At the HSE06 (CP2K, on relaxed structures, arrangements: 3, auxiliary basis: admm-tz2p, mesh: 1, test path: True) level, As migration at the rough Si(001)–SiO₂ boundary (pathway Si2+–NH–Si4+, O replaced by NH, across 6, θ(Si–O–Si) = 132°) shows a diffusion barrier of 1.70 eV.

According to hybrid DFT (HSE06), C hopping along Si²⁺-O-Si⁴⁺ at a Si(110)/SiO2 interface, model A (across 2: Si-O-Si 128°) at -0.1% strain has a diffusion barrier of 1.03 eV.